DFT results

formula; space group; system; method; adsorption energy of whole NH3 in r2SCAN [eV]
lanthanum tin oxide La2SnO; Pnma, #62; (210) surface plane; r2SCAN; -0.94
H1 N5 Ti4(130) surface; I4, #79; -; r2SCAN; -0.96
N1 O1 Sr4(001) surface; P2/m, #10; -; r2SCAN; -0.80
inverse perovskite Sr3PbO(211) surface; -; -; r2SCAN; -0.79
Al2 As3 Ga1 Ge2(11-20) surface; R3m, #160; -; r2SCAN; -1.69
HfNb4C3NH; Cm; (103) surface; r2SCAN; -1.23
scandium titanium carbide ScTiC2; R-3m, #166; (01-12) surface plane; r2SCAN; -1.13
strontium ytterbium arsenide Sr3Yb2As3; P63/mcm, #193; (10-10) surface plane; r2SCAN; -0.71
Co16 Fe10 Ga13 Nb1 Ni8(001) surface; Pmm2, #25; -; r2SCAN; -1.29
C1 N4 Sr1 Zr4(0001) surface; R-3m, #166; -; r2SCAN; -0.93
CeCoSn2; P21/m; (111) surface; r2SCAN; -0.98
titanium nitride Ti4N5; I4/m, #87; (001) surface plane; r2SCAN; -0.84